Calculated properties

r2SCAN+rVV10 gives CaLaCuTeSe₂ [#63] a theoretical lowest direct bandgap including spin-orbit interaction of 1.12 eV.
r2SCAN meta-GGA gives V₁₂CrAl₃ [#47] an atomic volume of 13.6 Å^3/atom.
GW (G₀W₀@r2SCAN) gives YGaS₃ [#40] a theoretical smallest valence-to-conduction band separation at the same k-point of 3.47 eV, a spectral weight of the quasiparticle peak at the VBM of 0.77, a Z_CBM of 0.80, a bandgap calculated with spin–orbit coupling (SOC) of 3.46 eV and a theoretical lowest direct bandgap including spin-orbit interaction of 3.46 eV.
r2SCAN+U gives Mn₂OF₃ [#62] a maximum local spin magnetic moment μ_spin within a sphere of 4.17 μB, an average spin splitting within 1 eV below the valence band maximum of 0.002 eV, an average spin splitting in the lowest 1 eV of unoccupied states of 0.002 eV and an energy by which the best altermagnetic configuration is favored over the best non-altermagnetic one of 2.5 meV per magnetic atom.
r2SCAN meta-GGA gives BaNiZn₃ [#63] an EFG tensor eigenvalue Vzz for Ba of -12.5 ×10²¹ V/m², a ηQ(Ba) of 0.32, a modulus of the barium nuclear quadrupole coupling e²Qq/h of 71.6 MHz, a max. NQR freq. (Ba) of 36.4 MHz, an EFG tensor eigenvalue Vzz for Ni of -4.06 ×10²¹ V/m² and a ηQ(Ni) of 0.07.
r2SCAN meta-GGA predicts that YInO₃ [#194] has a mean Y Bader volume of 12.7 Å3, a mean In Bader volume of 13.2 Å3 and a mean O Bader volume of 14.9 Å3.
r2SCAN meta-GGA gives Sr₄GeP [#123] a ρλ product along the least favorable axis of 49.0 ×10⁻¹⁶ Ω m² and a current spin polarisation P of 81 %.
r2SCAN meta-GGA gives TaNb₁₄Fe [#123] a bulk modulus B of 172 GPa.
r2SCAN meta-GGA gives Ba2CePoO6 [R-3] an EFG tensor eigenvalue Vzz for Po of -0.35 ×10²¹ V/m², a ηQ(Po) of 0.00, an EFG tensor eigenvalue Vzz for O of 3.69 ×10²¹ V/m², a ηQ(O) of 0.38, a modulus of the oxygen nuclear quadrupole coupling e²Qq/h of 2.29 MHz and a max. NQR freq. (O) of 0.667 MHz.
r2SCAN+U gives Pb3Mn5V2O16 [P-3m1] a heat of formation of -2.00 eV/atom.
r2SCAN meta-GGA predicts that Sc₃MgPd₂ [#123] has a mean Sc Bader volume of 12.8 Å3, a mean Mg Bader volume of 21.3 Å3 and a mean Pd Bader volume of 28.5 Å3.
r2SCAN meta-GGA predicts that Y₆InSi₂ [#71] has a ΘCW of 15 K.
r2SCAN+rVV10 predicts that Rb4ScU3S8 [R-3m] has a ⟨q_Bader⟩(Rb) of 0.79 e, a ⟨q_Bader⟩(Sc) of 1.85 e, a ⟨q_Bader⟩(U) of 1.92 e and a ⟨q_Bader⟩(S) of -1.34 e.
r2SCAN meta-GGA gives FrPbSn [#129] a 6s-projected local density of states at the Fermi level per eV per lead atom of 0.084, a 6p-projected local density of states at the Fermi level per eV per lead atom of 0.25, a 5s-projected local density of states at the Fermi level per eV per tin atom of 0.012 and a 5p-projected local density of states at the Fermi level per eV per tin atom of 0.28.
r2SCAN meta-GGA gives La₂Ni₃AuSn₄ [#115] a ⟨q_Bader⟩(La) of 1.54 e, a ⟨q_Bader⟩(Ni) of -0.57 e, a ⟨q_Bader⟩(Au) of -1.04 e and a ⟨q_Bader⟩(Sn) of -0.08 e.
r2SCAN+U gives Li₆CuF₈ [#139] an electron occupation of the 3d subshell per copper atom of 9.1, a DOS-weighted average of E − E_VBM over occupied Cu 3d states of -3.47 eV, an electron occupation of the 2p subshell per fluorine atom of 5.8 and a DOS-weighted average of E − E_VBM over occupied F 2p states of -3.47 eV.